Computed values

[Boltzmann equation in the hybrid HSE06, with Be's mass set to 84] zinc-blende beryllium telluride, temperature: 300, mass of: Be, mass: 84.0: direction-averaged lattice thermal conductivity κ_lat at room temperature from the HSE06 phonon BTE with one element's atomic mass altered = 34.11 W/m·K, lattice thermal conductivity along the most conductive direction at room temperature from the Boltzmann transport equation (HSE06, atomic mass of one element changed) = 34.11 W/m·K, lattice thermal conductivity along the least conductive direction at room temperature (BTE, HSE06, atomic mass of one element changed) = 34.11 W/m·K, lattice thermal conductivity anisotropy ratio κ_max/κ_min at room temperature (BTE, HSE06, one element's mass changed) = 1.00, isotopically pure κ_lat at room temperature (orientational average, phonon BTE, HSE06, mass substitution on one element) = 35.88 W/m·K, HSE06-BTE average phonon linewidth normalized by frequency at room temperature with mass substitution on one element = 0.40 %
[Boltzmann equation in the hybrid HSE06, with Mg's mass set to 175] MgNi4O8 in R-3m, temperature: 300, mass of: Mg, mass: 175.0 (remark: without scattering by spins, k-mesh untested): direction-averaged lattice thermal conductivity κ_lat at room temperature from the HSE06 phonon BTE with one element's atomic mass altered = 18.70 W/m·K, lattice thermal conductivity along the most conductive direction at room temperature from the Boltzmann transport equation (HSE06, atomic mass of one element changed) = 24.43 W/m·K, lattice thermal conductivity along the least conductive direction at room temperature (BTE, HSE06, atomic mass of one element changed) = 7.23 W/m·K, lattice thermal conductivity anisotropy ratio κ_max/κ_min at room temperature (BTE, HSE06, one element's mass changed) = 3.38, isotopically pure κ_lat at room temperature (orientational average, phonon BTE, HSE06, mass substitution on one element) = 19.86 W/m·K, κ_L along a at room temperature (HSE06 BTE, one element's mass changed) = 24.43 W/m·K
[Boltzmann equation in the hybrid HSE06, with Si's mass set to 87.5] Er4 Si3 in I-43d, temperature: 300, mass of: Si, mass: 87.5 (remark: without scattering by electrons; metallic, and in good metals electrons carry most of the heat; the lattice part leaves out scattering by electrons, so may be too high): direction-averaged lattice thermal conductivity κ_lat at room temperature from the HSE06 phonon BTE with one element's atomic mass altered = 3.34 W/m·K, lattice thermal conductivity along the most conductive direction at room temperature from the Boltzmann transport equation (HSE06, atomic mass of one element changed) = 3.34 W/m·K, lattice thermal conductivity along the least conductive direction at room temperature (BTE, HSE06, atomic mass of one element changed) = 3.34 W/m·K, lattice thermal conductivity anisotropy ratio κ_max/κ_min at room temperature (BTE, HSE06, one element's mass changed) = 1.00, isotopically pure κ_lat at room temperature (orientational average, phonon BTE, HSE06, mass substitution on one element) = 3.37 W/m·K, κ_L along a at room temperature (HSE06 BTE, one element's mass changed) = 3.34 W/m·K
[Boltzmann equation in the hybrid HSE06, with Se's mass set to 32.1] CuGaSeS in I212121, temperature: 300, mass of: Se, mass: 32.1: direction-averaged lattice thermal conductivity κ_lat at room temperature from the HSE06 phonon BTE with one element's atomic mass altered = 8.32 W/m·K, lattice thermal conductivity along the most conductive direction at room temperature from the Boltzmann transport equation (HSE06, atomic mass of one element changed) = 8.80 W/m·K, lattice thermal conductivity along the least conductive direction at room temperature (BTE, HSE06, atomic mass of one element changed) = 7.98 W/m·K, lattice thermal conductivity anisotropy ratio κ_max/κ_min at room temperature (BTE, HSE06, one element's mass changed) = 1.10, isotopically pure κ_lat at room temperature (orientational average, phonon BTE, HSE06, mass substitution on one element) = 8.37 W/m·K, HSE06-BTE average phonon linewidth normalized by frequency at room temperature with mass substitution on one element = 3.22 %
[Boltzmann equation in the hybrid HSE06, with Hg's mass set to 65.4] Hg1 Mg2 Te3 in Cc, temperature: 300, mass of: Hg, mass: 65.4: direction-averaged lattice thermal conductivity κ_lat at room temperature from the HSE06 phonon BTE with one element's atomic mass altered = 4.22 W/m·K, lattice thermal conductivity along the most conductive direction at room temperature from the Boltzmann transport equation (HSE06, atomic mass of one element changed) = 4.42 W/m·K, lattice thermal conductivity along the least conductive direction at room temperature (BTE, HSE06, atomic mass of one element changed) = 3.99 W/m·K, lattice thermal conductivity anisotropy ratio κ_max/κ_min at room temperature (BTE, HSE06, one element's mass changed) = 1.11, isotopically pure κ_lat at room temperature (orientational average, phonon BTE, HSE06, mass substitution on one element) = 4.27 W/m·K, HSE06-BTE average phonon linewidth normalized by frequency at room temperature with mass substitution on one element = 1.79 %
[Boltzmann equation in the hybrid HSE06, with Mg's mass set to 137.3] MgFeCrO4 in Imma, temperature: 300, mass of: Mg, mass: 137.3 (remark: without scattering by spins): direction-averaged lattice thermal conductivity κ_lat at room temperature from the HSE06 phonon BTE with one element's atomic mass altered = 23.09 W/m·K, lattice thermal conductivity along the most conductive direction at room temperature from the Boltzmann transport equation (HSE06, atomic mass of one element changed) = 24.56 W/m·K, lattice thermal conductivity along the least conductive direction at room temperature (BTE, HSE06, atomic mass of one element changed) = 22.33 W/m·K, lattice thermal conductivity anisotropy ratio κ_max/κ_min at room temperature (BTE, HSE06, one element's mass changed) = 1.10, isotopically pure κ_lat at room temperature (orientational average, phonon BTE, HSE06, mass substitution on one element) = 24.42 W/m·K, κ_L along a at room temperature (HSE06 BTE, one element's mass changed) = 22.37 W/m·K
[Boltzmann equation in the hybrid HSE06, with S's mass set to 126] Cu1 Ho5 S4 in I4/m, temperature: 300, mass of: S, mass: 126.0 (remark: without scattering by electrons; metallic, and in good metals electrons carry most of the heat; the lattice part leaves out scattering by electrons, so may be too high): direction-averaged lattice thermal conductivity κ_lat at room temperature from the HSE06 phonon BTE with one element's atomic mass altered = 13.44 W/m·K, lattice thermal conductivity along the most conductive direction at room temperature from the Boltzmann transport equation (HSE06, atomic mass of one element changed) = 16.03 W/m·K, lattice thermal conductivity along the least conductive direction at room temperature (BTE, HSE06, atomic mass of one element changed) = 12.15 W/m·K, lattice thermal conductivity anisotropy ratio κ_max/κ_min at room temperature (BTE, HSE06, one element's mass changed) = 1.32, isotopically pure κ_lat at room temperature (orientational average, phonon BTE, HSE06, mass substitution on one element) = 13.56 W/m·K, κ_L along a at room temperature (HSE06 BTE, one element's mass changed) = 12.15 W/m·K
[Boltzmann equation in the hybrid HSE06, with Ho's mass set to 88.9] Ho1 O12 Y7 in I212121, temperature: 300, mass of: Ho, mass: 88.9: direction-averaged lattice thermal conductivity κ_lat at room temperature from the HSE06 phonon BTE with one element's atomic mass altered = 12.24 W/m·K, lattice thermal conductivity along the most conductive direction at room temperature from the Boltzmann transport equation (HSE06, atomic mass of one element changed) = 12.30 W/m·K, lattice thermal conductivity along the least conductive direction at room temperature (BTE, HSE06, atomic mass of one element changed) = 12.20 W/m·K, lattice thermal conductivity anisotropy ratio κ_max/κ_min at room temperature (BTE, HSE06, one element's mass changed) = 1.01, isotopically pure κ_lat at room temperature (orientational average, phonon BTE, HSE06, mass substitution on one element) = 12.24 W/m·K, HSE06-BTE average phonon linewidth normalized by frequency at room temperature with mass substitution on one element = 1.41 %
[Boltzmann equation in the hybrid HSE06, with Be's mass set to 65.4] As2 Be1 Ge1 in I-42d, temperature: 300, mass of: Be, mass: 65.4: direction-averaged lattice thermal conductivity κ_lat at room temperature from the HSE06 phonon BTE with one element's atomic mass altered = 40.74 W/m·K, lattice thermal conductivity along the most conductive direction at room temperature from the Boltzmann transport equation (HSE06, atomic mass of one element changed) = 41.05 W/m·K, lattice thermal conductivity along the least conductive direction at room temperature (BTE, HSE06, atomic mass of one element changed) = 40.13 W/m·K, lattice thermal conductivity anisotropy ratio κ_max/κ_min at room temperature (BTE, HSE06, one element's mass changed) = 1.02, isotopically pure κ_lat at room temperature (orientational average, phonon BTE, HSE06, mass substitution on one element) = 41.85 W/m·K, HSE06-BTE average phonon linewidth normalized by frequency at room temperature with mass substitution on one element = 0.34 %
[Boltzmann equation in the hybrid HSE06, with Ir's mass set to 55] MnIrO4 in I41md, temperature: 300, mass of: Ir, mass: 55.0 (remark: without scattering by spins): direction-averaged lattice thermal conductivity κ_lat at room temperature from the HSE06 phonon BTE with one element's atomic mass altered = 60.48 W/m·K, lattice thermal conductivity along the most conductive direction at room temperature from the Boltzmann transport equation (HSE06, atomic mass of one element changed) = 77.67 W/m·K, lattice thermal conductivity along the least conductive direction at room temperature (BTE, HSE06, atomic mass of one element changed) = 51.88 W/m·K, lattice thermal conductivity anisotropy ratio κ_max/κ_min at room temperature (BTE, HSE06, one element's mass changed) = 1.50, isotopically pure κ_lat at room temperature (orientational average, phonon BTE, HSE06, mass substitution on one element) = 60.63 W/m·K, κ_L along a at room temperature (HSE06 BTE, one element's mass changed) = 51.88 W/m·K
[Boltzmann equation in the hybrid HSE06, with Hg's mass set to 65.4] MgHgZn2S4 in I-42m, temperature: 300, mass of: Hg, mass: 65.4: direction-averaged lattice thermal conductivity κ_lat at room temperature from the HSE06 phonon BTE with one element's atomic mass altered = 7.51 W/m·K, lattice thermal conductivity along the most conductive direction at room temperature from the Boltzmann transport equation (HSE06, atomic mass of one element changed) = 7.88 W/m·K, lattice thermal conductivity along the least conductive direction at room temperature (BTE, HSE06, atomic mass of one element changed) = 6.77 W/m·K, lattice thermal conductivity anisotropy ratio κ_max/κ_min at room temperature (BTE, HSE06, one element's mass changed) = 1.16, isotopically pure κ_lat at room temperature (orientational average, phonon BTE, HSE06, mass substitution on one element) = 7.62 W/m·K, HSE06-BTE average phonon linewidth normalized by frequency at room temperature with mass substitution on one element = 2.06 %
[Boltzmann equation in the hybrid HSE06, with O's mass set to 64] calcite-type vanadium borate, temperature: 300, grain: 50, mass of: O, mass: 64.0 (remark: without scattering by spins): direction-averaged lattice thermal conductivity κ_lat at room temperature from the HSE06 phonon BTE with one element's atomic mass altered = 19.54 W/m·K, lattice thermal conductivity along the most conductive direction at room temperature from the Boltzmann transport equation (HSE06, atomic mass of one element changed) = 19.64 W/m·K, lattice thermal conductivity along the least conductive direction at room temperature (BTE, HSE06, atomic mass of one element changed) = 19.35 W/m·K, lattice thermal conductivity anisotropy ratio κ_max/κ_min at room temperature (BTE, HSE06, one element's mass changed) = 1.02, isotopically pure κ_lat at room temperature (orientational average, phonon BTE, HSE06, mass substitution on one element) = 19.93 W/m·K, κ_L along a at room temperature (HSE06 BTE, one element's mass changed) = 19.64 W/m·K
[Boltzmann equation in the hybrid HSE06, with S's mass set to 79] Zn2GeS4 in I-42m, temperature: 300, mass of: S, mass: 79.0: direction-averaged lattice thermal conductivity κ_lat at room temperature from the HSE06 phonon BTE with one element's atomic mass altered = 8.87 W/m·K, lattice thermal conductivity along the most conductive direction at room temperature from the Boltzmann transport equation (HSE06, atomic mass of one element changed) = 12.42 W/m·K, lattice thermal conductivity along the least conductive direction at room temperature (BTE, HSE06, atomic mass of one element changed) = 7.10 W/m·K, lattice thermal conductivity anisotropy ratio κ_max/κ_min at room temperature (BTE, HSE06, one element's mass changed) = 1.75, isotopically pure κ_lat at room temperature (orientational average, phonon BTE, HSE06, mass substitution on one element) = 9.04 W/m·K, HSE06-BTE average phonon linewidth normalized by frequency at room temperature with mass substitution on one element = 0.91 %
[Boltzmann equation in the hybrid HSE06, with Zn's mass set to 24.3] Mg2 Te3 Zn1 in Cc, temperature: 300, mass of: Zn, mass: 24.3: direction-averaged lattice thermal conductivity κ_lat at room temperature from the HSE06 phonon BTE with one element's atomic mass altered = 12.89 W/m·K, lattice thermal conductivity along the most conductive direction at room temperature from the Boltzmann transport equation (HSE06, atomic mass of one element changed) = 13.88 W/m·K, lattice thermal conductivity along the least conductive direction at room temperature (BTE, HSE06, atomic mass of one element changed) = 11.78 W/m·K, lattice thermal conductivity anisotropy ratio κ_max/κ_min at room temperature (BTE, HSE06, one element's mass changed) = 1.18, isotopically pure κ_lat at room temperature (orientational average, phonon BTE, HSE06, mass substitution on one element) = 13.42 W/m·K, HSE06-BTE average phonon linewidth normalized by frequency at room temperature with mass substitution on one element = 0.90 %
[Boltzmann equation in the hybrid HSE06, with Mg's mass set to 200] Mg1 O6 Pt3 in Cmmm, temperature: 300, mass of: Mg, mass: 200.0: direction-averaged lattice thermal conductivity κ_lat at room temperature from the HSE06 phonon BTE with one element's atomic mass altered = 17.90 W/m·K, lattice thermal conductivity along the most conductive direction at room temperature from the Boltzmann transport equation (HSE06, atomic mass of one element changed) = 26.96 W/m·K, lattice thermal conductivity along the least conductive direction at room temperature (BTE, HSE06, atomic mass of one element changed) = 11.96 W/m·K, lattice thermal conductivity anisotropy ratio κ_max/κ_min at room temperature (BTE, HSE06, one element's mass changed) = 2.25, isotopically pure κ_lat at room temperature (orientational average, phonon BTE, HSE06, mass substitution on one element) = 18.62 W/m·K, HSE06-BTE average phonon linewidth normalized by frequency at room temperature with mass substitution on one element = 1.10 %
[Boltzmann equation in the hybrid HSE06, with Mg's mass set to 65.4] Cd1 Ge2 Mg1 P4 in I-4, temperature: 300, mass of: Mg, mass: 65.4: direction-averaged lattice thermal conductivity κ_lat at room temperature from the HSE06 phonon BTE with one element's atomic mass altered = 17.51 W/m·K, lattice thermal conductivity along the most conductive direction at room temperature from the Boltzmann transport equation (HSE06, atomic mass of one element changed) = 17.57 W/m·K, lattice thermal conductivity along the least conductive direction at room temperature (BTE, HSE06, atomic mass of one element changed) = 17.41 W/m·K, lattice thermal conductivity anisotropy ratio κ_max/κ_min at room temperature (BTE, HSE06, one element's mass changed) = 1.01, isotopically pure κ_lat at room temperature (orientational average, phonon BTE, HSE06, mass substitution on one element) = 18.43 W/m·K, HSE06-BTE average phonon linewidth normalized by frequency at room temperature with mass substitution on one element = 0.70 %
[Boltzmann equation in the hybrid HSE06, with Os's mass set to 21.6] Al3 Os1 in P42/mnm, temperature: 300, mass of: Os, mass: 21.6: direction-averaged lattice thermal conductivity κ_lat at room temperature from the HSE06 phonon BTE with one element's atomic mass altered = 13.50 W/m·K, lattice thermal conductivity along the most conductive direction at room temperature from the Boltzmann transport equation (HSE06, atomic mass of one element changed) = 13.67 W/m·K, lattice thermal conductivity along the least conductive direction at room temperature (BTE, HSE06, atomic mass of one element changed) = 13.16 W/m·K, lattice thermal conductivity anisotropy ratio κ_max/κ_min at room temperature (BTE, HSE06, one element's mass changed) = 1.04, isotopically pure κ_lat at room temperature (orientational average, phonon BTE, HSE06, mass substitution on one element) = 13.51 W/m·K, HSE06-BTE average phonon linewidth normalized by frequency at room temperature with mass substitution on one element = 0.91 %
[Boltzmann equation in the hybrid HSE06+D3, with Te's mass set to 32] thorium oxytelluride (ThOTe) in P4/nmm, temperature: 300, grain: 20, mass of: Te, mass: 32.0 (remark: relaxed again to a c axis 17% shorter than its try's): direction-averaged lattice thermal conductivity κ_lat at room temperature from the HSE06 phonon BTE with one element's atomic mass altered = 8.60 W/m·K, lattice thermal conductivity along the most conductive direction at room temperature from the Boltzmann transport equation (HSE06, atomic mass of one element changed) = 10.49 W/m·K, lattice thermal conductivity along the least conductive direction at room temperature (BTE, HSE06, atomic mass of one element changed) = 4.81 W/m·K, lattice thermal conductivity anisotropy ratio κ_max/κ_min at room temperature (BTE, HSE06, one element's mass changed) = 2.18, isotopically pure κ_lat at room temperature (orientational average, phonon BTE, HSE06, mass substitution on one element) = 8.66 W/m·K, HSE06-BTE average phonon linewidth normalized by frequency at room temperature with mass substitution on one element = 1.26 %
[Boltzmann equation in the hybrid HSE06, with Zn's mass set to 184] As1 P1 Sn1 Zn1 in I212121, temperature: 300, mass of: Zn, mass: 184.0: direction-averaged lattice thermal conductivity κ_lat at room temperature from the HSE06 phonon BTE with one element's atomic mass altered = 13.81 W/m·K, lattice thermal conductivity along the most conductive direction at room temperature from the Boltzmann transport equation (HSE06, atomic mass of one element changed) = 14.13 W/m·K, lattice thermal conductivity along the least conductive direction at room temperature (BTE, HSE06, atomic mass of one element changed) = 13.38 W/m·K, lattice thermal conductivity anisotropy ratio κ_max/κ_min at room temperature (BTE, HSE06, one element's mass changed) = 1.06, isotopically pure κ_lat at room temperature (orientational average, phonon BTE, HSE06, mass substitution on one element) = 14.86 W/m·K, HSE06-BTE average phonon linewidth normalized by frequency at room temperature with mass substitution on one element = 0.60 %
[Boltzmann equation in the hybrid HSE06, with Cd's mass set to 40.1] Cd1 O10 P2 V2 in Fdd2, temperature: 300, grain: 50, mass of: Cd, mass: 40.1 (remark: without scattering by spins): direction-averaged lattice thermal conductivity κ_lat at room temperature from the HSE06 phonon BTE with one element's atomic mass altered = 1.74 W/m·K, lattice thermal conductivity along the most conductive direction at room temperature from the Boltzmann transport equation (HSE06, atomic mass of one element changed) = 2.40 W/m·K, lattice thermal conductivity along the least conductive direction at room temperature (BTE, HSE06, atomic mass of one element changed) = 1.41 W/m·K, lattice thermal conductivity anisotropy ratio κ_max/κ_min at room temperature (BTE, HSE06, one element's mass changed) = 1.70, isotopically pure κ_lat at room temperature (orientational average, phonon BTE, HSE06, mass substitution on one element) = 1.74 W/m·K, κ_L along a at room temperature (HSE06 BTE, one element's mass changed) = 1.41 W/m·K
[Boltzmann equation in the hybrid HSE06, with Sc's mass set to 300] ScGaN2 in Pmc21, temperature: 300, mass of: Sc, mass: 300.0: direction-averaged lattice thermal conductivity κ_lat at room temperature from the HSE06 phonon BTE with one element's atomic mass altered = 30.18 W/m·K, lattice thermal conductivity along the most conductive direction at room temperature from the Boltzmann transport equation (HSE06, atomic mass of one element changed) = 40.40 W/m·K, lattice thermal conductivity along the least conductive direction at room temperature (BTE, HSE06, atomic mass of one element changed) = 21.33 W/m·K, lattice thermal conductivity anisotropy ratio κ_max/κ_min at room temperature (BTE, HSE06, one element's mass changed) = 1.89, isotopically pure κ_lat at room temperature (orientational average, phonon BTE, HSE06, mass substitution on one element) = 30.53 W/m·K, HSE06-BTE average phonon linewidth normalized by frequency at room temperature with mass substitution on one element = 0.60 %
[Boltzmann equation in the hybrid HSE06, with S's mass set to 139] La2 O1 S2 in P21/c, temperature: 300, mass of: S, mass: 139.0: direction-averaged lattice thermal conductivity κ_lat at room temperature from the HSE06 phonon BTE with one element's atomic mass altered = 2.29 W/m·K, lattice thermal conductivity along the most conductive direction at room temperature from the Boltzmann transport equation (HSE06, atomic mass of one element changed) = 2.54 W/m·K, lattice thermal conductivity along the least conductive direction at room temperature (BTE, HSE06, atomic mass of one element changed) = 1.90 W/m·K, lattice thermal conductivity anisotropy ratio κ_max/κ_min at room temperature (BTE, HSE06, one element's mass changed) = 1.34, isotopically pure κ_lat at room temperature (orientational average, phonon BTE, HSE06, mass substitution on one element) = 2.30 W/m·K, HSE06-BTE average phonon linewidth normalized by frequency at room temperature with mass substitution on one element = 1.63 %
[Boltzmann equation in the hybrid HSE06, with Cu's mass set to 109] Cu1 Te2 Tm1 in R-3m, temperature: 300, grain: 20, mass of: Cu, mass: 109.0: direction-averaged lattice thermal conductivity κ_lat at room temperature from the HSE06 phonon BTE with one element's atomic mass altered = 2.01 W/m·K, lattice thermal conductivity along the most conductive direction at room temperature from the Boltzmann transport equation (HSE06, atomic mass of one element changed) = 2.28 W/m·K, lattice thermal conductivity along the least conductive direction at room temperature (BTE, HSE06, atomic mass of one element changed) = 1.88 W/m·K, lattice thermal conductivity anisotropy ratio κ_max/κ_min at room temperature (BTE, HSE06, one element's mass changed) = 1.21, isotopically pure κ_lat at room temperature (orientational average, phonon BTE, HSE06, mass substitution on one element) = 2.02 W/m·K, HSE06-BTE average phonon linewidth normalized by frequency at room temperature with mass substitution on one element = 3.50 %
[Boltzmann equation in the hybrid HSE06, with Ag's mass set to 300] Ag2 In2 S3 Te1 in C2, temperature: 300, mass of: Ag, mass: 300.0: direction-averaged lattice thermal conductivity κ_lat at room temperature from the HSE06 phonon BTE with one element's atomic mass altered = 0.70 W/m·K, lattice thermal conductivity along the most conductive direction at room temperature from the Boltzmann transport equation (HSE06, atomic mass of one element changed) = 0.81 W/m·K, lattice thermal conductivity along the least conductive direction at room temperature (BTE, HSE06, atomic mass of one element changed) = 0.63 W/m·K, lattice thermal conductivity anisotropy ratio κ_max/κ_min at room temperature (BTE, HSE06, one element's mass changed) = 1.30, isotopically pure κ_lat at room temperature (orientational average, phonon BTE, HSE06, mass substitution on one element) = 0.71 W/m·K, HSE06-BTE average phonon linewidth normalized by frequency at room temperature with mass substitution on one element = 3.32 %
[Boltzmann equation in the hybrid HSE06, with Sn's mass set to 63.5] As1 Cr1 O6 Sn1 in P42nm, temperature: 300, mass of: Sn, mass: 63.5 (remark: without scattering by spins): direction-averaged lattice thermal conductivity κ_lat at room temperature from the HSE06 phonon BTE with one element's atomic mass altered = 34.86 W/m·K, lattice thermal conductivity along the most conductive direction at room temperature from the Boltzmann transport equation (HSE06, atomic mass of one element changed) = 42.28 W/m·K, lattice thermal conductivity along the least conductive direction at room temperature (BTE, HSE06, atomic mass of one element changed) = 31.14 W/m·K, lattice thermal conductivity anisotropy ratio κ_max/κ_min at room temperature (BTE, HSE06, one element's mass changed) = 1.36, isotopically pure κ_lat at room temperature (orientational average, phonon BTE, HSE06, mass substitution on one element) = 35.40 W/m·K, κ_L along a at room temperature (HSE06 BTE, one element's mass changed) = 31.14 W/m·K
[Boltzmann equation in the hybrid HSE06, with Cd's mass set to 40.1] pyrochlore cadmium pyrotantalate, temperature: 300, mass of: Cd, mass: 40.1: direction-averaged lattice thermal conductivity κ_lat at room temperature from the HSE06 phonon BTE with one element's atomic mass altered = 2.16 W/m·K, lattice thermal conductivity along the most conductive direction at room temperature from the Boltzmann transport equation (HSE06, atomic mass of one element changed) = 2.16 W/m·K, lattice thermal conductivity along the least conductive direction at room temperature (BTE, HSE06, atomic mass of one element changed) = 2.16 W/m·K, lattice thermal conductivity anisotropy ratio κ_max/κ_min at room temperature (BTE, HSE06, one element's mass changed) = 1.00, isotopically pure κ_lat at room temperature (orientational average, phonon BTE, HSE06, mass substitution on one element) = 2.16 W/m·K, HSE06-BTE average phonon linewidth normalized by frequency at room temperature with mass substitution on one element = 6.64 %
[Boltzmann equation in the hybrid HSE06, with Ti's mass set to 65.4] N2 O1 Ti1 Zn2 in Cmc21, temperature: 300, mass of: Ti, mass: 65.4: direction-averaged lattice thermal conductivity κ_lat at room temperature from the HSE06 phonon BTE with one element's atomic mass altered = 30.78 W/m·K, lattice thermal conductivity along the most conductive direction at room temperature from the Boltzmann transport equation (HSE06, atomic mass of one element changed) = 37.32 W/m·K, lattice thermal conductivity along the least conductive direction at room temperature (BTE, HSE06, atomic mass of one element changed) = 22.91 W/m·K, lattice thermal conductivity anisotropy ratio κ_max/κ_min at room temperature (BTE, HSE06, one element's mass changed) = 1.63, isotopically pure κ_lat at room temperature (orientational average, phonon BTE, HSE06, mass substitution on one element) = 32.66 W/m·K, HSE06-BTE average phonon linewidth normalized by frequency at room temperature with mass substitution on one element = 0.95 %
[Boltzmann equation in the hybrid HSE06, with Sr's mass set to 137.3] Cu1 S3 Sc1 Sr1 in Cmcm, temperature: 300, mass of: Sr, mass: 137.3: direction-averaged lattice thermal conductivity κ_lat at room temperature from the HSE06 phonon BTE with one element's atomic mass altered = 2.56 W/m·K, lattice thermal conductivity along the most conductive direction at room temperature from the Boltzmann transport equation (HSE06, atomic mass of one element changed) = 3.85 W/m·K, lattice thermal conductivity along the least conductive direction at room temperature (BTE, HSE06, atomic mass of one element changed) = 1.82 W/m·K, lattice thermal conductivity anisotropy ratio κ_max/κ_min at room temperature (BTE, HSE06, one element's mass changed) = 2.11, isotopically pure κ_lat at room temperature (orientational average, phonon BTE, HSE06, mass substitution on one element) = 2.57 W/m·K, HSE06-BTE average phonon linewidth normalized by frequency at room temperature with mass substitution on one element = 2.60 %
[Boltzmann equation in the hybrid HSE06, with Hg's mass set to 65.4] Hg1 O6 Ta2 in Pbcn, temperature: 300, mass of: Hg, mass: 65.4: direction-averaged lattice thermal conductivity κ_lat at room temperature from the HSE06 phonon BTE with one element's atomic mass altered = 2.97 W/m·K, lattice thermal conductivity along the most conductive direction at room temperature from the Boltzmann transport equation (HSE06, atomic mass of one element changed) = 3.41 W/m·K, lattice thermal conductivity along the least conductive direction at room temperature (BTE, HSE06, atomic mass of one element changed) = 2.39 W/m·K, lattice thermal conductivity anisotropy ratio κ_max/κ_min at room temperature (BTE, HSE06, one element's mass changed) = 1.42, isotopically pure κ_lat at room temperature (orientational average, phonon BTE, HSE06, mass substitution on one element) = 2.99 W/m·K, HSE06-BTE average phonon linewidth normalized by frequency at room temperature with mass substitution on one element = 3.45 %
[Boltzmann equation in the hybrid HSE06, with Mg's mass set to 65.4] Mg1 Te5 Zn4 in I-4, temperature: 300, mass of: Mg, mass: 65.4: direction-averaged lattice thermal conductivity κ_lat at room temperature from the HSE06 phonon BTE with one element's atomic mass altered = 12.72 W/m·K, lattice thermal conductivity along the most conductive direction at room temperature from the Boltzmann transport equation (HSE06, atomic mass of one element changed) = 12.86 W/m·K, lattice thermal conductivity along the least conductive direction at room temperature (BTE, HSE06, atomic mass of one element changed) = 12.44 W/m·K, lattice thermal conductivity anisotropy ratio κ_max/κ_min at room temperature (BTE, HSE06, one element's mass changed) = 1.03, isotopically pure κ_lat at room temperature (orientational average, phonon BTE, HSE06, mass substitution on one element) = 13.03 W/m·K, HSE06-BTE average phonon linewidth normalized by frequency at room temperature with mass substitution on one element = 1.03 %
[Boltzmann equation in the hybrid HSE06, with Lu's mass set to 27] perovskite lanthanum lutetium oxide, temperature: 300, grain: 20, mass of: Lu, mass: 27.0: direction-averaged lattice thermal conductivity κ_lat at room temperature from the HSE06 phonon BTE with one element's atomic mass altered = 2.69 W/m·K, lattice thermal conductivity along the most conductive direction at room temperature from the Boltzmann transport equation (HSE06, atomic mass of one element changed) = 2.90 W/m·K, lattice thermal conductivity along the least conductive direction at room temperature (BTE, HSE06, atomic mass of one element changed) = 2.53 W/m·K, lattice thermal conductivity anisotropy ratio κ_max/κ_min at room temperature (BTE, HSE06, one element's mass changed) = 1.15, isotopically pure κ_lat at room temperature (orientational average, phonon BTE, HSE06, mass substitution on one element) = 2.71 W/m·K, HSE06-BTE average phonon linewidth normalized by frequency at room temperature with mass substitution on one element = 5.17 %